DFT results

PBEsol+DMFT predicts that the neutral point defect V_Ti in orthorhombic TiFePd4 in Cmmm, orthorhombic (36-atom supercell) has a largest screened d-shell local moment in the paramagnetic phase of 2.737 μB and a largest instantaneous d-shell magnetic moment of 2.876 μB. PBEsol+DMFT predicts that the neutral point defect Al_Fe (site 2 of 4) in trigonal Ti3Fe8Al in P3m1, trigonal (36-atom supercell) has a largest screened d-shell local moment in the paramagnetic phase of 0.910 μB and a largest instantaneous d-shell magnetic moment of 1.998 μB. PBEsol+DMFT predicts that the point defect Sb_Ni in hexagonal NiCl2 in P6_3mc, hexagonal (1 out of 18) has a largest screened d-shell local moment in the paramagnetic phase of 1.880 μB and a largest instantaneous d-shell magnetic moment of 1.913 μB. PBEsol+DMFT gives Cr substituting for Zn in stannite Cu2ZnGeS4 in I-42m (1 in 5) a largest screened d-shell local moment in the paramagnetic phase of 4.288 μB and a largest instantaneous d-shell magnetic moment of 4.373 μB. PBEsol+DMFT predicts that the point defect Ca_Tl in monoclinic Tl2PdHg2Cl8 in C2/m, monoclinic (1 out of 4) has a largest screened d-shell local moment in the paramagnetic phase of 0.677 μB and a largest instantaneous d-shell magnetic moment of 0.862 μB. PBEsol+DMFT predicts that Se substituting for P in CrCoP in Pnma (1 in 8) has a largest screened d-shell local moment in the paramagnetic phase of 1.668 μB and a largest instantaneous d-shell magnetic moment of 2.527 μB. PBEsol+DMFT predicts that orthorhombic Fe3PtNi12 in Pmmm, orthorhombic has a largest screened d-shell local moment in the paramagnetic phase of 2.530 μB and a largest instantaneous d-shell magnetic moment of 2.753 μB. PBEsol+DMFT gives the neutral point defect v_S (site 1 of 2) in triclinic VS2N3Br2 in P-1, triclinic (32-atom supercell) a largest screened d-shell local moment in the paramagnetic phase of 2.056 μB and a largest instantaneous d-shell magnetic moment of 2.464 μB. PBEsol+DMFT gives monoclinic Mn2Ti3O8 in C2/m, monoclinic (remark: not the ground state) a largest screened d-shell local moment in the paramagnetic phase of 4.837 μB and a largest instantaneous d-shell magnetic moment of 4.853 μB. PBEsol+DMFT predicts that Mn substituting for Sn in stannite Cu2CdSnSe4 in I-42m (1 in 4) has a largest screened d-shell local moment in the paramagnetic phase of 4.608 μB and a largest instantaneous d-shell magnetic moment of 4.657 μB. PBEsol+DMFT gives Sb substituting for Ge in Sc2V2GeSi in P4mm (1 in 4) a largest screened d-shell local moment in the paramagnetic phase of 0.299 μB and a largest instantaneous d-shell magnetic moment of 1.908 μB. PBEsol+DMFT gives the (10-10) surface of Fe2Co in P-3m1 (6.9 Å film) a largest screened d-shell local moment in the paramagnetic phase of 2.622 μB and a largest instantaneous d-shell magnetic moment of 2.812 μB. PBEsol+DMFT predicts that triclinic BaMnP2O7 in P-1, triclinic has a largest screened d-shell local moment in the paramagnetic phase of 4.869 μB and a largest instantaneous d-shell magnetic moment of 4.882 μB. PBEsol+DMFT gives cubic MnCo3Se4 in P-43m, cubic a largest screened d-shell local moment in the paramagnetic phase of 1.113 μB and a largest instantaneous d-shell magnetic moment of 2.321 μB. PBEsol+DMFT predicts that orthorhombic V3C in Cmcm, orthorhombic has a largest screened d-shell local moment in the paramagnetic phase of 0.108 μB and a largest instantaneous d-shell magnetic moment of 1.809 μB. PBEsol+DMFT predicts that the point defect Ga_W in wolframite NiWO4 (1 out of 4) (remark: not the ground state) has a largest screened d-shell local moment in the paramagnetic phase of 1.786 μB and a largest instantaneous d-shell magnetic moment of 1.853 μB.